First-principles data

Formula	Symmetry	Functional	Result
ScInB₂P₄	I4̄2m, #121	DFT (PBEsol)	formation energy -0.23 eV atom⁻¹
W₃NbS₂Se₆	P3m1, #156	HSE06+D3(BJ)	N(E) within ~0.4 eV of EF 0.169 states/eV per atom